* tetragonal RbKCdO2 (space group I4mm), +3% (001) biaxial strain, out-of-plane dimension fixed: MACE-MPA-0+D3(BJ) (machine-learned potential) energy relative to the unstrained cell 6.528 meV/atom, mean in-plane stress, positive in tension 1.345 GPa
* ZrPt7 (space group Fm-3m), +3% uniaxial strain along [111], other dimensions held: GFN1-xTB (tight binding) energy relative to the unstrained cell 8.586 meV/atom, uniaxial stress, positive in tension 4.559 GPa
* MgRhCo2C (space group P4/mmm), +0.75% biaxial strain in the (001) plane: SevenNet-0 (machine-learned potential) energy relative to the unstrained cell 1.283 meV/atom, mean in-plane stress, positive in tension 2.291 GPa
* rhombohedral Hg2Zn5S5Se2 (space group R3m), (0001) plane strained biaxially by +0.8%: Stillinger-Weber (force field) energy relative to the unstrained cell 1.127 meV/atom, mean in-plane stress, positive in tension 1.023 GPa
* hcp Ni (space group P63/mmc), +1.5% uniaxial strain along [0001]: MEAM (force field) energy relative to the unstrained cell 2.483 meV/atom, uniaxial stress, positive in tension 4.814 GPa
* Ti2GaN MAX phase, under uniaxial strain of +1.6% in the [1-100] direction: PET-MAD-S 1.6 (machine-learned potential) energy relative to the unstrained cell 2.353 meV/atom, uniaxial stress, positive in tension 3.651 GPa
* zincblende CdTe (space group F-43m), under +3% shear between [001] and [110]: MACE-MPA-0+D3(BJ) (machine-learned potential) energy relative to the unstrained cell 1.705 meV/atom, shear stress 0.518 GPa
* orthorhombic tridymite (SiO2) (space group C2221), +2.4% (010) biaxial strain, out-of-plane dimension fixed: non-SCC DFTB (tight binding) energy relative to the unstrained cell 1.505 meV/atom, mean in-plane stress, positive in tension 0.700 GPa